DFT results

Within DFT (PBEsol), In₂Ga₂PAs₂Sb in Pmm2 (-1.6% uniaxial strain along [001]) is found to have a longest As–X distance (X = first-shell neighbor) of 2.618 Å and a mean strain normal to the load axis of 0.566 %.